First-principles data

crystal  symmetry  case  lab value  theory  remark  EA [eV]
H3Li2Na  P-3m1  (10-10) face, 5.3-Å-thick slab  -  DFT (PBEsol)  -  2.08
α-OSn  P4/nmm  ultrathin sheet, 3-layer slab  OSn (P4/nmm): electron affinity = 3.8 eV (printed film about 4 nm thick, UPS)  PBE+D3(BJ)  -  3.78
GaIn5Se6  -  ultrathin sheet  -  PBE+D3(BJ)  doubtful  4.18
Al5P2As3  R3m  (11-20) surface, 8.0 Å film  -  RPBE  -  4.15
greenockite (CdS)  -  (11-20) face, 8.4-Å-thick slab  CdS (P63mc): electron affinity = 4.5 eV (approximate value)  DFT-LDA  -  4.70
V2O5  -  (010) film, about 12 Å thick  -  HSE06 hybrid DFT  -  5.06
ordered Hg0.5Zn0.5Te  P3m1  (11-20) face, 8.9-Å-thick slab  -  PBE+D3  -  3.81
AlCaLaO4  I4mm  (1 0 0) face, 3.7-Å-thick slab  -  vdW-DF-C09  -  1.00
MgO2Pb  P4/nmm  (1 0 0) face, 8.0-Å-thick slab  -  DFT (PBE)  -  3.97
bulk Janus 3R-MoSSe  -  ultrathin sheet, 2-layer slab  -  HSEsol  doubtful  4.78
Sc2AlN3  Immm  (001) surface, 18.3 Å film  -  DFT (PBEsol)  -  2.80
ordered Ge0.5Sn0.5O2  Cmmm  (0 1 0) face, 9.8-Å-thick slab  -  DFT (PBEsol)  -  6.26
AlIn4N2Sb3  R3m  (11-20) face, 6.2-Å-thick slab  -  DFT (PBEsol)  -  4.55
R8 Ge  -  (10-10) face, slab thickness 6.5 Å, H-passivated  -  DFT (PBE)  -  4.01
In2NP  P3m1  (11-20) face, 5.8-Å-thick slab  -  WC  -  4.61
Mg6SeTe5  P-3m1  (10-10) surface, 10.7 Å film  -  PBE0@PBE  -  4.14
InLiS2  -  (11-20) surface slab, roughly 8 angstroms thick, using the ordered phase's crystallographic axes  -  PBE+D4  -  4.08
MgGeO2  Pnma  (001) surface, 10.1 Å film  -  SCAN  -  3.59
Al2AsGaP2  P3m1  (11-20) face, 7.8-Å-thick slab  -  HSE06@PBE  -  3.94
15R-ZnS  R3m  (11-20) surface, 5.7 Å film  ZnS (cubic, F-43m): electron affinity = 3.9 eV (298 K)  HSE06+D4  -  3.03
ordered Cd0.5Zn0.5S  P3m1  (11-20) face, 7.9-Å-thick slab  -  PBEsol+D3(BJ)  -  3.85
Sb2Se2Te  R3m  ultrathin sheet, 3-layer slab  -  DFT-LDA  doubtful  5.42
InYAl2N4  P3m1  (11-20) surface, 8.5 Å film  -  DFT (PBEsol)  -  3.14
scheelite CaO4W  -  (0 0 1) face, 8.6-Å-thick slab  -  DFT (PBE)  -  3.64
SrCaF4  R-3m  (11-20) surface, 5.9 Å film  -  DFT (PBEsol)  -  1.00
H2MgO2  -  ultrathin sheet  -  HSE06 hybrid DFT  -  1.08
ordered CdSe0.25Te0.75  Cm  (0 1 0) face, 6.9-Å-thick slab  -  DFT (PBE)  -  3.86
In6SSe5  Cm  ultrathin sheet, 2-layer slab  -  PBE+D3(BJ)  doubtful  4.66
rock-salt AgCl  Fm-3m  (0 0 1) face, 11.2-Å-thick slab  AgCl (Fm-3m): electron affinity = 3 eV  RPBE  -  4.21
I2NbSSe  -  ultrathin sheet  -  r2SCAN meta-GGA  -  3.78
Ge2Si  Imma  (100) surface, 4.0 Å film, hydrogen-capped  -  revPBE  -  2.70
1T-HfS2  -  ultrathin sheet, 5-layer slab  -  MS2  -  5.28